At the r2SCAN+rVV10 level, cubic Au(110) on rhombohedral TlBiS$_2$(10$\bar{1}$4) (remark: this method failed a lab check: work of separation) shows a work of separation of 1.24 J m-2. According to r2SCAN+rVV10, P63/mmc Cr2AlC(0001) on C2/m NbTe2(20-1) has a work of separation of 2.14 J m-2, a minimum atom–atom distance between film and substrate of 2.53 Å and a work function difference (Cr$_2$AlC minus NbTe$_2$) of -0.276 eV. At the r2SCAN+rVV10 with HSE06 band edges level, cubic Si(111) on cubic Mg$_2$Ge(111) shows a valence band step from Mg$_2$Ge to Si of -0.232 eV and a conduction band step from Mg$_2$Ge to Si of 0.463 eV. According to r2SCAN+rVV10 with HSE06 band edges, cubic CaS(100) on orthorhombic RuAl$_2$(001), fit 2 has a valence band step from RuAl$_2$ to CaS of -2.79 eV and a conduction band step from RuAl$_2$ to CaS of 0.0149 eV. According to r2SCAN+rVV10, hexagonal ZrB$_2$(10$\bar{1}$1) on cubic Y$_2$O$_3$(110) (remark: this method failed a lab check: work of separation) has a work of separation of 1.54 J m-2. At the r2SCAN+rVV10 level, cubic Nb$_3$Ge(100) on orthorhombic MgSiN$_2$(010) shows a minimum atom–atom distance between film and substrate of 2.07 Å and a dipole potential step across the interface of 0.170 eV. According to r2SCAN+rVV10 with HSE06 band edges, hexagonal YCuO$_2$(10$\bar{1}$0) on orthorhombic GeS(100) has a valence band step from GeS to YCuO$_2$ of -1.09 eV and a conduction band step from GeS to YCuO$_2$ of 1.15 eV. According to r2SCAN+rVV10, Fm-3m Au(111) on I-43d Bi4Si3O12(100), fit 3 has a minimum atom–atom distance between film and substrate of 2.25 Å and a dipole potential step across the interface of 0.439 eV. At the r2SCAN+rVV10 level, CaPSe$_3$ (2L) (remark: this method failed a lab check: work of separation) shows a work of separation of 0.218 J m-2. At the r2SCAN+rVV10 level, cubic Al(100) on orthorhombic RuAs$_2$(101) shows a minimum atom–atom distance between film and substrate of 2.45 Å and a dipole potential step across the interface of -0.318 eV. According to r2SCAN with HSE06 band edges, AuGa2 on CdTe(110) (remark: this method failed a lab check: a barrier's change between two contacts on one III–V crystal; this method failed a lab check: a barrier's change between two nitrides or other such compounds on Si or Ge) has an electron Schottky barrier of 0.369 eV and a hole Schottky barrier of 0.874 eV. According to r2SCAN+rVV10, TiSi$_2$(010) (Cmcm) on cubic Au(110), fit 4 has a work of separation of 2.86 J m-2, a minimum atom–atom distance between film and substrate of 2.39 Å and a work function difference (TiSi$_2$ minus Au) of -0.791 eV.